Computed values

crystal, functional, remark, thermochemical threshold energy at 0 K [eV]
Cl⁻ production by DEA to gas-phase MoCl(OH) with Mo(OH) as the neutral fragment, B2GP-PLYP-D3(BJ)//ωB97X-D3(BJ), not checked against measurements, 0.77